At the LAK on r²SCAN geometries level, an O atom (bonded to 2 In and 1 Zn; 3.40 Å from the defect) at interstitial H (charge -1; as H on metal; nearest metals Zn at 1.7 Å, In at 1.8 Å, Zn at 2.9 Å, In at 3.2 Å and Ga at 3.3 Å) in InGaZnO4 (amorphous, low density, 4.75 g/cm³) (remark: such values missed their lab check; a learned potential made the glass; usually not the lowest form at this charge) shows a quadrupole coupling C_Q of ¹⁷O of 4.88 MHz.